DFT results

Within DFT (LDA), the (112̄0) surface plane of trigonal Zn₃HgS₃Te [P3m1] (4.0 Å film) is found to have a VBM depth below vacuum of 6.06 eV. Within mBEEF, the (001) surface plane of monoclinic ZrCu₂Na₂S₄ [C2/m] (6.5 Å film) is found to have a VBM depth below vacuum of 2.96 eV. Within rev-vdW-DF2, the (110) surface plane of tetragonal SrBaTe₂ [P4/mmm] (17.0 Å film) is found to have a VBM depth below vacuum of 4.53 eV. The (112̄0) surface plane of rhombohedral Ba₂PI [R3̄m] (4.7 Å film) was studied in vdW-DF-C09, where its VBM depth below vacuum equals 2.67 eV.